Calculated properties

rVV10 predicts that LuSbI6 [C2] ((001) biaxial strain, ε = +2%) has an energy relative to the unstrained cell of 3.165 meV/atom and a mean in-plane stress, positive in tension of 0.583 GPa.
LDA+SOC gives In4Sb3Bi [P-43m] ((001) biaxial strain, ε = +4.5%) an energy relative to the unstrained cell of 21.92 meV/atom and a mean in-plane stress, positive in tension of 2.159 GPa.
BKS (force field) gives coesite (silica) [C2/c] ((100)-plane biaxial strain: +2.4%, cell clamped out of plane) an energy relative to the unstrained cell of 12.52 meV/atom and a mean in-plane stress, positive in tension of 7.276 GPa.
HSE predicts that aluminum antimonide [P63/mmc] ((0001)-plane biaxial strain: +2%, cell clamped out of plane) (remark: doubtful) has an energy relative to the unstrained cell of 8.859 meV/atom.
r²SCAN+rVV10 predicts that CdI2-type hafnium disulfide (under +3% shear between [1-100] and [11-20]) has an energy relative to the unstrained cell of 3.901 meV/atom and a shear stress of 1.862 GPa.
rVV10 predicts that rhombohedral molybdenum disulfide (under +2.4% shear between [1-100] and [0001]) has an energy relative to the unstrained cell of 0.544 meV/atom and a shear stress of 0.409 GPa.
GGA-PBEsol predicts that ordered Mg0.5Hg0.5Se [P-4m2] ((001) biaxial strain, ε = +1.2%) has an energy relative to the unstrained cell of 0.960 meV/atom and a mean in-plane stress, positive in tension of 0.476 GPa.
PBEsol+D3(BJ) gives wurtzite aluminum nitride [P63mc] ((10-10) biaxial strain, ε = -1.2%) an energy relative to the unstrained cell of 3.882 meV/atom and a mean in-plane stress, positive in tension of -4.839 GPa.
GFN1-xTB (tight binding) predicts that hexagonal close-packed ruthenium (+3% axial strain along [11-20] at fixed cross-section) has an energy relative to the unstrained cell of 15.18 meV/atom and a uniaxial stress, positive in tension of 10.28 GPa.
LDA gives CsHO [Cmc21] ((001) biaxial strain, ε = -3%) an energy relative to the unstrained cell of 4.828 meV/atom and a mean in-plane stress, positive in tension of -1.625 GPa.
PET-OMAD-S (machine-learned potential) predicts that CuGeSbTe [R3m] (under +3.6% shear between [0001] and [11-20]) has an energy relative to the unstrained cell of 2.079 meV/atom and a shear stress of 0.679 GPa.
PET-MAD-S 1.6 (machine-learned potential) gives MoSi2-type Ti2Pd [I4/mmm] (+0.75% biaxial strain in the (110) plane) an energy relative to the unstrained cell of 1.184 meV/atom and a mean in-plane stress, positive in tension of 1.551 GPa.